Compound	Symmetry	Case	expt.	Functional	Remark	E_surf [J m⁻²]
B2 Fe1 Ni1 (0 1 0) surface	Pmc2₁, No. 26	7.9 Å film	-	PBE	doubtful	2.68
ZnSiN2	R-3m	(11-20) surface, 7.1 Å film	-	PBEsol	-	2.35
half-Heusler YPtSb (1 1 0) surface	-	11.5 Å film	-	r2SCAN	-	1.24
NiAs-type SnCu	P63/mmc	(10-10) surface, 10.7 Å film	-	r2SCAN	-	0.86
Ge2 La1 Mn2 (1 0 1) surface	I4/mmm, No. 139	3.8 Å film	-	PBEsol	-	1.69
h-MgO (11-20) surface	P6₃/mmc, No. 194	8.8 Å film	MgO (Fm-3m): mean surface energy = 1.2 J/m² (298 K)	PET-OMAD-S (machine-learned potential)	-	1.27
NbNi3	Pmmn	(100) surface, 6.4 Å film	-	r2SCAN	doubtful: it includes the strain energy of another functional's geometry	2.33
Ba1 Hf1 N2 (11-20) surface	R3m, No. 160	3.6 Å film	-	PET-OMat-S (machine-learned potential)	-	0.51